{"compound": "rhombohedral RhTe6Br3", "space_group": "R-3c", "method": "HSE06", "calculated band-gap energy [eV]": 1.68}